revPBE gives Sr2HfZrO6 (I4/m) a calculated widest band gap in the vicinity of the Fermi level of 4.047 eV and a calculated occupied-unoccupied gap of 4.047 eV.
PBE+D3(BJ) predicts that a neutral S-site vacancy (V<sub>S</sub>) (next to 2 Hf and 1 Ti) in Hf<sub>2</sub>ZrTiS<sub>8</sub> (#10) (periodic cell with 24 atoms) (remark: doubtful: the moment doesn't fit the electron count, so bands are partly filled on this k-mesh) has a calculated widest band gap in the vicinity of the Fermi level of 0.434 eV and a calculated occupied-unoccupied gap of 0.000 eV.
In experiments on undoped LiBr (Fm-3m), the band gap is 7.9 eV. DFT-HSE06 predicts that a neutral Br vacancy in rock-salt LiBr (Fm-3m) (54-atom cell) has a calculated widest band gap in the vicinity of the Fermi level of 3.814 eV, a calculated occupied-unoccupied gap of 1.052 eV, a total spin moment m<sub>s</sub> of the cell of 1 Bohr magnetons and a largest local magnetic moment (spin contribution) of 0.007 Bohr magnetons.
DFT (LDA) gives a neutral O-site vacancy (V<sub>O</sub>) (site 2 of 2) in Mg<sub>2</sub>GeSiO<sub>6</sub> (#146) (periodic cell with 40 atoms) a calculated widest band gap in the vicinity of the Fermi level of 3.490 eV and a calculated occupied-unoccupied gap of 3.490 eV.
DFT (LDA) predicts that InGa<sub>3</sub>Se<sub>2</sub>S<sub>2</sub> (#156) has a calculated widest band gap in the vicinity of the Fermi level of 0.688 eV and a calculated occupied-unoccupied gap of 0.688 eV.
DFT-PBEsol predicts that a neutral Te-on-S antisite in Ge3SSeTe (Cm) (under -1.5% of biaxial strain in the (11-20) plane, 24-atom cell) has a calculated widest band gap in the vicinity of the Fermi level of 0.274 eV and a calculated occupied-unoccupied gap of 0.274 eV.
DFT-HSE06 predicts that a neutral O vacancy (site 5 of 8) in HfZr2TiO8 (Pm) (24-atom cell) has a calculated widest band gap in the vicinity of the Fermi level of 2.621 eV and a calculated occupied-unoccupied gap of 1.464 eV.
DFT-r2SCAN gives ordered Sc<sub>0.5</sub>Al<sub>0.5</sub>N (#8) a calculated widest band gap in the vicinity of the Fermi level of 3.638 eV and a calculated occupied-unoccupied gap of 3.638 eV.